Crystal; Space group; Case; Functional; Remark; Result; measured
ZrTiS2Se2; P3m1; -; MACE-MPA-0+D3(BJ) (machine-learned potential); -; "polycrystalline shear modulus in the Voigt-Reuss-Hill approximation 20.19 GPa; VRH Young's modulus 52.55 GPa; C11 129.8 GPa; C12 31.10 GPa; C13 15.42 GPa; C33 53.98 GPa"; -
stishovite (SiO2); -; -; GGA-PBEsol; -; "polycrystalline shear modulus in the Voigt-Reuss-Hill approximation 209.4 GPa; VRH Young's modulus 506.7 GPa; C11 418.2 GPa; C12 195.8 GPa; C13 185.7 GPa"; shear modulus = 220 GPa (stishovite), Young's modulus = 536.2 GPa (stishovite), C11 = 453 GPa (stishovite (rutile structure), 298 K), C12 = 207 GPa (stishovite, Brillouin scattering), C13 = 203 GPa (stishovite (rutile structure), 298 K)
LaHfPt2; Amm2; -; PET-OMAD-S (machine-learned potential); -; "polycrystalline shear modulus in the Voigt-Reuss-Hill approximation 31.07 GPa; VRH Young's modulus 84.56 GPa; Poisson's ratio (Voigt–Reuss–Hill average) 0.361; aggregate compressional wave velocity VP 3.212 km/s; transverse wave speed cT in a polycrystalline solid 1.499 km/s; Debye temperature from elastic constants 181.5 K"; -
WMo3N4; P3m1; P3m1 order with 12% unlike pairs; PET-OMat-S (machine-learned potential); -; "polycrystalline shear modulus in the Voigt-Reuss-Hill approximation 205.2 GPa; VRH Young's modulus 516.7 GPa; energy relative to the ordered P-6m2 structure -23.67 meV per atom"; -
L12 AuAg3; Pm-3m; -; PET-OMat-S (machine-learned potential); -; "polycrystalline shear modulus in the Voigt-Reuss-Hill approximation 23.43 GPa; VRH Young's modulus 65.04 GPa; C11 113.6 GPa; C12 88.06 GPa; C44 35.17 GPa"; -
Be2SbTaAs4; Pmm2; -; MACE-MPA-0 (machine-learned potential); -; "polycrystalline shear modulus in the Voigt-Reuss-Hill approximation 19.97 GPa; VRH Young's modulus 55.26 GPa; Poisson's ratio (Voigt–Reuss–Hill average) 0.383; aggregate compressional wave velocity VP 4.272 km/s; transverse wave speed cT in a polycrystalline solid 1.858 km/s; Debye temperature from elastic constants 222.1 K"; -
CoNi2Pd; Cmmm; -; EAM (force field); -; "polycrystalline shear modulus in the Voigt-Reuss-Hill approximation 59.42 GPa; VRH Young's modulus 158.7 GPa; Poisson's ratio (Voigt–Reuss–Hill average) 0.336; aggregate compressional wave velocity VP 4.981 km/s; transverse wave speed cT in a polycrystalline solid 2.477 km/s; Debye temperature from elastic constants 360.3 K"; -
Ge3C; P3m1; -; GFN1-xTB (tight binding); -; "polycrystalline shear modulus in the Voigt-Reuss-Hill approximation 35.90 GPa; VRH Young's modulus 95.71 GPa; C11 133.6 GPa; C12 78.99 GPa; C13 60.42 GPa; C33 198.1 GPa"; -
W2IrPt; Pmm2; -; MACE-MPA-0 (machine-learned potential); -; "polycrystalline shear modulus in the Voigt-Reuss-Hill approximation 160.9 GPa; VRH Young's modulus 418.3 GPa; Poisson's ratio (Voigt–Reuss–Hill average) 0.300; aggregate compressional wave velocity VP 5.228 km/s; transverse wave speed cT in a polycrystalline solid 2.795 km/s; Debye temperature from elastic constants 375.1 K"; -
Cs2AuF4; I4/mmm; -; SevenNet-l3i5 (machine-learned potential); -; "polycrystalline shear modulus in the Voigt-Reuss-Hill approximation 8.33 GPa; VRH Young's modulus 22.68 GPa; C11 39.46 GPa; C12 17.18 GPa; C13 21.06 GPa; C33 49.62 GPa"; -
SrAlSiH; P3m1; -; rVV10; -; "polycrystalline shear modulus in the Voigt-Reuss-Hill approximation 40.07 GPa; VRH Young's modulus 95.66 GPa; C11 139.2 GPa; C12 38.09 GPa; C13 21.56 GPa"; -
delafossite AgAlO2; R-3m; -; PET-OMat-S (machine-learned potential); -; "polycrystalline shear modulus in the Voigt-Reuss-Hill approximation 66.98 GPa; VRH Young's modulus 175.0 GPa; C11 282.3 GPa; C12 75.28 GPa; C13 56.94 GPa; C33 430.8 GPa"; -
In2GaP2Sb; P3m1; -; PET-MAD-S 1.6 (machine-learned potential); -; "polycrystalline shear modulus in the Voigt-Reuss-Hill approximation 30.15 GPa; VRH Young's modulus 77.33 GPa; C11 106.1 GPa; C12 39.52 GPa; C13 31.89 GPa; C33 114.4 GPa"; -
beta-Sn3N4; -; -; SevenNet-l3i5+D3(BJ) (machine-learned potential); -; "polycrystalline shear modulus in the Voigt-Reuss-Hill approximation 34.42 GPa; VRH Young's modulus 93.36 GPa; C11 145.8 GPa; C12 94.61 GPa; C13 67.35 GPa; C33 230.9 GPa"; Sn3N4 (γ, spinel, Fd-3m): shear modulus = 64 GPa (nanoindentation)
Al3V3N8; P-6; -; DFT-LDA; -; "polycrystalline shear modulus in the Voigt-Reuss-Hill approximation 43.46 GPa; VRH Young's modulus 120.4 GPa; C11 222.5 GPa; C12 159.6 GPa; C13 127.5 GPa; C33 308.1 GPa"; -
rhombohedral GeSe; R3m; -; GGA-PBEsol; -; "polycrystalline shear modulus in the Voigt-Reuss-Hill approximation 35.78 GPa; VRH Young's modulus 86.92 GPa; C11 121.4 GPa; C12 24.97 GPa; C13 31.50 GPa; C33 59.95 GPa"; -
Ru2Co2PdSi10; R3m; -; MACE-MPA-0 (machine-learned potential); -; "polycrystalline shear modulus in the Voigt-Reuss-Hill approximation 23.40 GPa; VRH Young's modulus 66.98 GPa; C11 189.2 GPa; C12 134.8 GPa; C13 151.7 GPa; C33 219.3 GPa"; -
LiLaTi2O6; P4/mmm; -; MACE-MPA-0 (machine-learned potential); -; "polycrystalline shear modulus in the Voigt-Reuss-Hill approximation 87.01 GPa; VRH Young's modulus 226.5 GPa; C11 331.5 GPa; C12 101.3 GPa; C13 133.2 GPa; C33 314.6 GPa"; -
PtNi4; R-3m; -; EAM (force field); -; "polycrystalline shear modulus in the Voigt-Reuss-Hill approximation 67.25 GPa; VRH Young's modulus 179.3 GPa; C11 289.6 GPa; C12 137.8 GPa; C13 115.2 GPa; C33 295.6 GPa"; -
cubic PbTiO3; Pm-3m; started as Pm-3m; GGA-PBEsol; -; "polycrystalline shear modulus in the Voigt-Reuss-Hill approximation 98.75 GPa; VRH Young's modulus 252.5 GPa; E − E(P4mm) 15.93 meV per atom; Poisson's ratio (Voigt–Reuss–Hill average) 0.278; aggregate compressional wave velocity VP 6.208 km/s; transverse wave speed cT in a polycrystalline solid 3.440 km/s"; "PbTiO3 (P4mm): Young's modulus = 81 GPa (298 K); PbTiO3 (phase not stated): Poisson's ratio = 0.2 (approximate, ceramic with PbTiO3 main phase)"
Pd5NiGe3; Amm2; -; SevenNet-l3i5 (machine-learned potential); -; "polycrystalline shear modulus in the Voigt-Reuss-Hill approximation 29.37 GPa; VRH Young's modulus 82.78 GPa; Poisson's ratio (Voigt–Reuss–Hill average) 0.409; aggregate compressional wave velocity VP 4.378 km/s; transverse wave speed cT in a polycrystalline solid 1.716 km/s; Debye temperature from elastic constants 235.0 K"; -
CrMn3O8; C2/m; -; MACE-MPA-0 (machine-learned potential); -; "polycrystalline shear modulus in the Voigt-Reuss-Hill approximation 88.82 GPa; VRH Young's modulus 229.1 GPa"; -
TiVCu3In3; P4mm; -; SevenNet-0 (machine-learned potential); doubtful: it relaxed to a cell whose proportions differ from the given one's by over 8%; "polycrystalline shear modulus in the Voigt-Reuss-Hill approximation 19.07 GPa; VRH Young's modulus 53.58 GPa; C11 129.6 GPa; C12 69.91 GPa; C13 82.30 GPa; C33 114.5 GPa"; -
Cd6MgSeTe6; Cm; -; PET-OMAD-S (machine-learned potential); -; "polycrystalline shear modulus in the Voigt-Reuss-Hill approximation 13.05 GPa; VRH Young's modulus 35.32 GPa; Poisson's ratio (Voigt–Reuss–Hill average) 0.353; aggregate compressional wave velocity VP 3.228 km/s; transverse wave speed cT in a polycrystalline solid 1.538 km/s; Debye temperature from elastic constants 160.3 K"; -